[optB88-vdW//r2SCAN+rVV10] TiN (100), bare, reaction [C5H7O2]* + Mo(C6H6)2 → [C5H7O2]Mo(C6H6)* + C6H6 at a full inhibitor layer of acetylacetone (enol) (bound by Hacac → C5H7O2* + ½ H2; 3.4 per nm²), less one molecule per cell,, 1.78 nm² supercell (remark: not checked against measurements; its electronic state is in doubt; the top may be a constrained point on the way into the layer): activation energy from the adsorbed state = 1.26 eV
[transition-state theory on HSE06-D3(BJ)//r2SCAN+rVV10] methylated amorphous SiO2 with 2.8 Si-CH3/nm² and 1.4 OH/nm² (model of SiOCH), bis(cyclopentadienyl)nickel adsorbed on a full inhibitor layer of (dimethylamino)trimethylsilane (bound by SiMe3(NMe2) + H* → SiC3H9* + C2H7N; 0.7 per nm²), 1.45 nm² periodic slab, gas held at 10 Pa (remark: not checked against measurements; one patch of a glass that a learned potential made; the slab may have a lower form; with estimated vibrations): base-10 logarithm of the equilibrium fractional coverage of the intact adsorbate at 250 °C, without reactions = -6.7
[r2SCAN+rVV10] clean tungsten (110) surface, reaction WF6 → WF5* + F* at a full inhibitor layer of acetylacetone (enol) (bound by Hacac → C5H7O2* + ½ H2; 2.7 per nm²), 1.48 nm² supercell (remark: not checked against measurements; the inhibitors move aside, over an unknown barrier; the top may be a constrained point on the way into the layer): ETS − E(separated reactants) = 0.36 eV, transition-state destabilization by the inhibitor (positive if raised), inhibited minus uninhibited surface at their respective best sites = 2.46 eV
[transition-state theory on optB88-vdW//r2SCAN+rVV10] bare c-TaN(100) (distorted), reaction Hf(NMe2)4 → Hf(NMe2)3* + NMe2* (Hf(NMe2)4 = tetrakis(dimethylamido)hafnium) at a full inhibitor layer of ethanol (bound by EtOH → C2H5O* + ½ H2; 7.8 per nm²), less one molecule per cell,, 1.54 nm² periodic slab, gas held at 10 Pa (remark: not checked against measurements; a structure isn't fully relaxed; from a constrained structure, not a true saddle; its electronic state is in doubt; the final products' energy is unknown; the ideal slab's distortion is peculiar to this cell; the inhibitors move aside, over an unknown barrier; with estimated vibrations): common logarithm of the net per-site reaction rate in s⁻¹ at 150 °C, competition from other reactions ignored = -45.0, common logarithm of the net per-site reaction rate in s⁻¹ at 250 °C, competition from other reactions ignored = -37.7, common logarithm of the net per-site reaction rate in s⁻¹ at 350 °C, competition from other reactions ignored = -32.7